Calculated properties

- the gas-phase dissociative ionization e⁻ + ZrCl4(NMe3) → ZrCl4⁺ + NMe3 + 2 e⁻: B2GP-PLYP-D3(BJ)//ωB97X-D3(BJ) (remark: not checked against measurements) thermochemical threshold energy at 0 K 12.43 eV
- α-aluminium oxide in No. 167, P_i center, q = +3, without phonon-carrier scattering, orientational average: PBEsol (partly with r2SCAN force constants) + T-matrix and Boltzmann transport (remark: the same calculation in r2SCAN missed its lab check on dopants that give free carriers; the defect's scattering is probably a little low) lattice thermal conductivity at 300 K (1e17 defects/cm³) 36.4 W/(m K), lattice thermal conductivity at 300 K (1e18 defects/cm³) 36.2 W/(m K), lattice thermal conductivity at 300 K (1e19 defects/cm³) 34.5 W/(m K), lattice thermal conductivity at 300 K (1e20 defects/cm³) 25.7 W/(m K), lattice thermal conductivity at 300 K (1e21 defects/cm³) 13.2 W/(m K)
- Si-site Cl at the (011) twin boundary in the C54 phase of TiSi2, solute coverage of one atom per 1.13 nm², a < b < c setting: DFT (r2SCAN) (remark: not checked against measurements; the fracture surfaces are metastable) Rice-Wang change in the work of separation per solute atom (negative if embrittling) (solute at its most stable site on either fracture surface) -3.96 eV, change in the work of separation per area (solute at its most stable site on either fracture surface) -0.56 J/m², free-surface segregation energy from a substitutional site in bulk TiSi2 (negative if bound) (solute at its most stable site on either fracture surface) -4.06 eV
- amorphous phase of In-Ga-Zn-O with 2:3:1 cation stoichiometry, O atom (bonded to 2 In and 2 Ga; 3.67 Å from the defect) at interstitial H (charge -1; as a hydroxyl; nearest metals Ga at 2.5 Å, In at 2.5 Å, Ga at 2.6 Å, Ga at 3.0 Å and Ga at 3.0 Å): DFT (r2SCAN) (remark: not checked against measurements; a learned potential made the glass; it may ionize in a larger cell; metals trap two of the electrons, and in HSE06 such forms are almost never as stable as charge +1; without the cell's charged background, about 0.2 eV higher per unit of positive charge; with the core hole its sign may differ) initial-state O 1s binding-energy shift (relative to its element's mean in the defect-free film) 1.01 eV, initial-state O 1s binding-energy shift (relative to the same atom without the defect) -0.21 eV
- gas-phase ion-pair formation e⁻ + SnF(dmamp) → Sn(dmamp)⁺ + F⁻ + e⁻, dmamp: 1-dimethylamino-2-methyl-2-propoxo: PBE0-D3(BJ)//ωB97X-D3(BJ) (remark: not checked against measurements) thermochemical threshold energy at 0 K 7.44 eV
- InGaZnO4 (indium gallium zinc oxide) in No. 10, V_O-Hf_In complex, ordered cations, In site: 6 O, ⟨d⟩ = 2.19 Å, O site: 1 Ga + 3 In, ⟨d⟩ = 2.15 Å, M = 0 μB (q = +3) and 1 μB (q = +2): DFT (r2SCAN) (remark: one charge is never the lowest (negative U); the pair isn't bound at some charges) mass-weighted displacement ΔQ between the charge states (+3/+2) 3.92 amu^½ Å, largest displacement of an atom between the charge states (+3/+2) 0.19 Å
- W2N (ditungsten nitride) in No. 166: r2SCAN+rVV10//rev-vdW-DF2 (remark: not checked against measurements) harmonic enthalpy of formation at 298 K (from solid W and N2 gas at 1 bar) -0.261 eV/atom
- hydroxyl-covered monoclinic HfO2(-111) with OH densities of 2.3 nm⁻² (terminal) and 2.3 nm⁻² (bridging), Cl atom (in Cl3Hf; bonded to Hf, and to Hf of the surface; one of 2 alike) of reacted HfCl4 (split into Cl3Hf (on Hf and O) and Cl (on Hf)), θ = 0.76 nm⁻²: PBEsol ΔSCF on r2SCAN+rVV10 geometries (remark: not checked against measurements; other products may be lower) core-level Cl 2p3/2 binding-energy shift (relative to Cl bonded to Hf in gaseous HfCl4) -2.30 eV
- the gas-phase ion-pair formation e⁻ + Mo(MeCp)(NO) → Mo(MeCp)⁺ + NO⁻ + e⁻: ωB97M-V//ωB97X-D3(BJ) (remark: not checked against measurements; a ground state's spin is unsure) thermochemical threshold energy at 0 K 8.66 eV
- wurtzite AlN with Zn on 25% of the cation sites and Sn on 25% of the cation sites, stress-free, one quasi-random Al24Zn12Sn12N48 cell: hybrid DFT (HSE06) (remark: the same calculation in r2SCAN+rVV10 missed its lab check) optical permittivity perpendicular to c 5.10, optical permittivity along c 5.30
- m-phase HfO2 (P21/c) with a titanium content of 9.38% of all cations, 0 GPa, Hf29Ti3O64 quasirandom supercell, single configuration: DFT (r2SCAN) mean static permittivity (at fixed strain) 19.4, lowest principal static permittivity (at fixed strain) 15.4, middle principal static permittivity (at fixed strain) 20.1, highest principal static permittivity (at fixed strain) 22.5
- dissociation of adsorbed Mo(CH2CHCH2) into adsorbed Mo(CH2CCH2) and H on Mo(321): optB88-vdW//rev-vdW-DF2 (remark: the same calculation in rev-vdW-DF2 missed its lab check) activation barrier from the adsorbed reactant 0.87 eV